DFT results

rhombohedral Al3Cu2Ni2 in R3m, No. 160, (11-20) facet, t_film = 5.4 Å by PET-OMat-S (machine-learned potential) -> surface energy 1.38 J/m2
monoclinic BaInZn in C2/m, No. 12 by PBEsol -> lattice constant a 11.40 Å, lattice constant b 4.990 Å, lattice constant c 7.978 Å, density 6.358 g/cm³, mean distance to the nearest neighbour 2.967 Å, β of the conventional cell 133.1 °
triclinic Ge3SSeTe in P1, No. 1, neutral missing Ge atom (VGe) (next to 2 S, 3 Se and 1 Te), 36-atom supercell, elemental reference states by r2SCAN -> formation energy 0.18 eV
rhombohedral Ni2SeY2 in R-3m, No. 166, (10-11) facet, t_film = 13.4 Å by HISS -> theoretical band gap 0.00 eV
trigonal BeCdSSe in P3m1, No. 156, (11-20) facet, t_film = 17.1 Å by PBEsol -> ionization potential 5.10 eV
orthorhombic As3BiNb4Sc4 in Amm2, No. 38 by SevenNet-l3i5 (machine-learned potential) -> volume 20.0 Å³/atom
tetragonal B2GeMg2Rh5 in P4/mbm, No. 127, Al substitutional on Ge (AlGe), 1 of 4 replaced by HSE06 -> density of states within about 0.4 eV of the Fermi level 0.160 states/eV per atom
K2AcBiSe4 in P2/m, neutral Bi vacancy, 32-atom cell, from the pure elements by r²SCAN+D3(BJ)-ATM (remark: doubtful: it includes the strain energy of another functional's geometry) -> formation energy 5.13 eV
tetragonal Ag12AlMg3 in P4/mmm, No. 123, neutral missing Mg atom (VMg) (site 2 of 2), calculated in a cell of 32 atoms by r2SCAN -> density of states within about 0.4 eV of the Fermi level 0.280 states/eV per atom
stannite CZGeSe in I-42m, No. 121, Ga substitutional on Ge (GaGe), 1 of 4 replaced by HSE06 (remark: doubtful: it includes the strain energy of another functional's geometry) -> substitution energy -0.46 eV
monoclinic C6Hf3Sc2Y in C2/m, No. 12 by PET-OMAD-S (machine-learned potential) -> formation energy -0.59 eV/atom
monoclinic MoReS3Te in Pm, No. 6, two-dimensional (2D) nanosheet, 3-layer by vdW-DF2 (remark: doubtful) -> work function 4.16 eV
AuLa3Zn2, thin film exposing the (110) face, thickness of about 8 Å, with substitution of the outermost Au by Cu by HSE12s+SOC -> work function 3.03 eV
Na2LiCoH6 in Fm-3m, (110) surface, 9.9 Å film by HSE06 -> ionization potential 6.25 eV
α-O4Sr2V in I4/mmm, No. 139, (100) facet, t_film = 5.7 Å by r2SCAN -> work function 2.37 eV
trigonal ordered Sn0.25Ge0.125Si0.625 in P3m1, No. 156, Sb substitutional on Ge (SbGe) (site 2 of 2), 1 of 6 replaced by LDA (remark: doubtful) -> net spin moment of the cell 0.000 μB, largest spin moment on one atom 0.000 μB
hexagonal PdPt in P-6m2, No. 187, (11-20) facet, t_film = 12.2 Å by LDA (remark: doubtful: it includes the strain energy of another functional's geometry) -> surface energy 2.30 J/m2
tetragonal Cu2MgMnS4 in I-42m, No. 121 by r2SCAN -> lattice constant a 5.401 Å, lattice constant c 10.58 Å, density 3.600 g/cm³, mean distance to the nearest neighbour 2.302 Å, shortest distance between two atoms 2.279 Å
NbPd2Pt4, thin film exposing the (110) face, ≈11-Å-thick layer with the outermost Pd substituted by Zn, indices in the ordered crystal's lattice basis by PBEsol -> density of states within about 0.2 eV of the Fermi level 0.634 states/eV per atom
orthorhombic AgSScSe2Sr in Cmcm, No. 63 by PET-OMat-S (machine-learned potential) -> shear modulus (Hill average) 26.63 GPa, Young's modulus (Hill average) 68.10 GPa, Poisson's ratio (Hill average) 0.279, longitudinal speed of sound in a polycrystal 4.122 km/s, transverse speed of sound in a polycrystal 2.284 km/s, elastic Debye temperature 265.1 K
trigonal As2In3Sb in P-3m1, No. 164, neutral Cu in an interstitial position (Cu_{i}), 24-atom supercell, elemental reference states by PET-OMat-S (machine-learned potential) -> formation energy 0.04 eV
hexagonal CuMgSb in P6_3mc, No. 186 by PET-OMat-S (machine-learned potential) (remark: without LO-TO splitting) -> highest zone-center phonon 220 cm-1
tetragonal Al7Ba2Ge in P-4m2, No. 115, Sn substitutional on Al (SnAl) (site 3 of 5), 1 of 28 replaced by HSE06 -> density of states within about 0.4 eV of the Fermi level 0.227 states/eV per atom
NaCl-type lanthanum monosulphide, neutral missing La atom (VLa), S-rich environment, 32 atoms per supercell by PET-MAD-S 1.6 (machine-learned potential) -> formation energy -2.37 eV